Calculated properties

Q: What does DFT-PBEsol give for a triangular 10-atom Cu island on the (111) surface of cubic Cu [Fm-3m] (unreconstructed, one layer high on the crystal's own sites, 6×6 cell, bounded by A steps (square microfacets))?
A: The E_unrelaxed − E_relaxed is 0.26 eV, the mean intra-island bond length is 2.461 Å and the average height above the clean terrace is 1.96 Å.